DFT results

Formula	Case	Theory	Remark	Specific resistance added to the clean boundary's [fΩ m²]	Specific resistance [fΩ m²]	Mean electron reflection probability [%]	Landauer conductance per area [×10¹⁵ S/m²]
W at the Σ11(113)[1-10] STGB in bcc Mo	Mo-site substitution, solute areal density 1.01 nm⁻²	PBEsol + Landauer transport	the same calculation in r2SCAN missed its lab check on pure metals' clean boundaries; the solute hardly binds there; the solute's site lies off the boundary plane; may not be converged	0.006	0.823	50.9	0.6185
asymmetric coincidence boundary in fcc Cu (Σ27, 35.4°, (1 -4 1)∥(-11 -4 5)) with an O interstitial	site no. 12 of 91 in order of increasing energy from a machine-learning potential, 1.23 solutes per nm²	PBEsol + Landauer transport	the same calculation in r2SCAN missed its lab check on pure metals' clean boundaries; the solute changed the boundary's structure	0.126	0.294	25.0	0.8501
CsCl-type RuAl bicrystal with S-for-Ru substitution at its Σ5 (210)[001] symmetric tilt boundary	segregant areal density 2.51 nm^-2	r²SCAN + Landauer transport	this method missed its lab check on pure metals' clean boundaries; may not be converged	0.14	1.95	72.2	0.3711
Σ11 (113)[1-10] symmetric tilt grain boundary of CaF2-structured CoSi2 with substitutional Cl on Co sites	segregant areal density 2.13 nm^-2	LAK + Landauer transport	the same calculation in r2SCAN missed its lab check on pure metals' clean boundaries; the solute changed the boundary's structure	1.16	3.21	71.9	0.2237
Sn replacing Ti at the (011) twin boundary of C54-type TiSi2	0.88 solutes/nm², a < b < c setting	LAK + Landauer transport	the same calculation in r2SCAN missed its lab check on pure metals' clean boundaries; may not be converged	0.377	1.19	42.3	0.3550
Mo substituting for Al at the Σ5 (310)[001] symmetric tilt grain boundary in CsCl-type NiAl	1.29 solute atoms per nm²	PBEsol + Landauer transport	the same calculation in r2SCAN missed its lab check on pure metals' clean boundaries; may not be converged	0.275	0.831	45.5	0.5479
substitutional Si on Sc sites at the Σ5 (310)[001] STGB in L1₂ Al3Sc	segregant areal density 0.95 nm^-2	LAK + Landauer transport	the same calculation in r2SCAN missed its lab check on pure metals' clean boundaries; may not be converged	0.1	1.91	52.4	0.2747
Cu at the Σ7 (321)[-111] symmetric tilt grain boundary in fcc Rh	substituting for Rh, 3.7 solute atoms per nm²	r²SCAN + Landauer transport	this method missed its lab check on pure metals' clean boundaries; may not be converged	-0.054	0.449	51.0	1.134
S at the Σ3 (111)[1-10] symmetric tilt grain boundary (coherent twin) in fcc Ir	substituting for Ir, 5.21 solute atoms per nm²	PBEsol with spin–orbit coupling + Landauer transport	the same calculation in r2SCAN missed its lab check on pure metals' clean boundaries; may not be converged	0.497	0.634	53.5	0.8440
Mn at the Σ7 (21-30)[0001] symmetric tilt grain boundary in hcp Ru	substituting for Ru, 3.28 solute atoms per nm²	r²SCAN + Landauer transport	this method missed its lab check on pure metals' clean boundaries; what a magnetic solute adds depends strongly on the functional; may not be converged	0.177	0.753	52.5	0.6966
Mg_Ni substitutional defect at the (110) twin boundary of MnP-type NiSi	segregant areal density 1.47 nm^-2	LAK + Landauer transport	the same calculation in r2SCAN missed its lab check on pure metals' clean boundaries; may not be converged	0.040	1.23	42.4	0.3452
B-decorated Σ9 (114)[1-10] symmetric tilt grain boundary in bcc W	interstitial segregant, 2.35 atoms/nm² of boundary	PBEsol with spin–orbit coupling + Landauer transport	the same calculation in r2SCAN missed its lab check on pure metals' clean boundaries; may not be converged	-0.1	1.49	54.7	0.3659